DFT results

| crystal | symmetry | functional | average distance from the Ru site to its 10 nearest neighbors [Å] |
|---|---|---|---|
| IrRu3Si4 | Pm | DFT (PBE) | 2.660 |